DFT results

Within PET-MAD, in a cluster expansion on structures that the potential relaxed and DFT didn't, Y3P2Se (space group Immm) (pair: P Se) is found to have a proportion of antisites at 1000 K predicted by a cluster expansion of machine learning interatomic potential energies of 66.7 % and an E_ord (MLIP-CE) of 5 meV per atom. tetragonal BaMg2Au2 (space group I4/mmm) (pair: Au Mg) was studied in PET-MAD, in a cluster expansion on structures that the potential relaxed and DFT didn't, where its proportion of antisites at 1000 K predicted by a cluster expansion of machine learning interatomic potential energies equals 0.0 % and its E_ord (MLIP-CE) equals 203 meV per atom. Within PET-OMATPES, in a cluster expansion on structures that the potential relaxed and DFT didn't, tetragonal CaNiZnSi2 (space group I-4m2) (pair: Ni Zn) is found to have a proportion of antisites at 1000 K predicted by a cluster expansion of machine learning interatomic potential energies of 50 % and an E_ord (MLIP-CE) of -23 meV per atom. B2 TiOs (space group Pm-3m) was studied in PET-MAD, in a cluster expansion on structures that the potential relaxed and DFT didn't, where its proportion of antisites at 1000 K predicted by a cluster expansion of machine learning interatomic potential energies equals 0.0 % and its E_ord (MLIP-CE) equals 493 meV per atom.